PBEsol gives rhombohedral BiCuRb2Cs3Sb (R3m) (pressure: 6 GPa) a calculated Eg of 0.9 eV.
EV93 gives tetragonal CrW3O12 (I4mm) (in the W3MoO12 lattice) a calculated Eg of 0.0 eV.
rVV10 predicts that trigonal Pt4NbSe8Te2 (P3m1) has a C33 of 38.32 GPa, a C44 of 20.55 GPa and a νH of 0.270.
PBEsol predicts that tetragonal In5CoY (P4/mmm) (+1.6% axial strain in the [001] direction) has a reflectance (589 nm) of 65.08 %, an optical constant n at 589 nm of 3.849, an Im(ñ) at 589 nm of 4.537, an optical constant n at 193 nm of 0.756 and an Im(ñ) at 193 nm of 2.276.
r2SCAN+rVV10 gives trigonal Sn3TiS7Te (P3m1) a ρ of 4.500 g/cm3, an average nearest-neighbor distance of 2.574 Å, a lattice parameter a of 3.653 Å, a unit-cell edge length c of 24.14 Å and an average nearest-neighbor distance at the 6-coordinate Ti site of 2.481 Å.
r2SCAN gives HgZn3Se4 (P-4m2) a ΔHf of -0.7 eV per atom.
r2SCAN+D3(BJ) gives rhombohedral Sn6H12N3OP (R3m) a ΔHf of 0.2 eV per atom.
PBEsol predicts that orthorhombic CdSr2Sb2 (Cmc2_1) has a bulk modulus B of 34 GPa.
PET-OMat-S (machine-learned potential) gives Ba2IrO4 (I4/mmm) (+1% biaxial strain in the (001) plane) a volume per atom of 16 Å³/atom.
HISS gives Pd2Si (P-62m) (-2% biaxial strain in the (11-20) plane) an average DOS within approximately ±0.2 eV of the Fermi level of 0.151 states/eV per atom, an E_strain of 6.152 meV atom⁻¹ and an average in-plane stress (tensile positive) of -3.604 GPa.
r2SCAN predicts that hexagonal AuTa4C2As (P-6m2) has a calculated Eg of 0.0 eV.
mTASK predicts that Ca2CdTe3 (Immm) has a CBM effective mass of 0.71 m0.
rSCAN predicts that orthorhombic Al4N3P (Amm2) has an average DOS within approximately ±0.2 eV of the Fermi level of 0.025 states/eV per atom.
PBEsol+D3(BJ)-ATM gives Sr3Ta2TiO9 (P-3m1) a bulk modulus B of 196 GPa.
BLYP predicts that 4H-silicon carbide (P6_3mc) (strained +4.5% in shear between [1-100] and [11-20]) has a reciprocal of the direction-averaged inverse hole effective mass of 0.690 m0. Experiment gives unstrained SiC (4H, P63mc) a hole mass of 1 m_e (density-of-states).
rev-vdW-DF2 gives rhombohedral In2SnSe4 (R-3m) (remark: doubtful: two programs disagree under rev-vdW-DF2) a volume per atom of 26 Å³/atom.